Simulation summary

1. LiMg2FeO4 (space group Pmn21): r2SCAN+U+rVV10 net magnetization 0.00 μB per atom